{"compound": "corundum (Al2O3)", "system": "N_O–N_O center, charge +2, spin 1, about C1 symmetry, nucleus: O with 4 Al at 1.85 to 2.01 Å, 3.24 Å from the atom with the most spin", "method": "DD-PBE0 on HSE06 geometries", "¹⁷O Fermi contact term [MHz]": -5.59, "anisotropic ¹⁷O hyperfine coupling constant b (A∥ = a + 2b) [MHz]": -2.33, "e²qQ/h for ¹⁷O [MHz]": 2.34, "Voronoi spin population of the atom [electrons]": 0.024}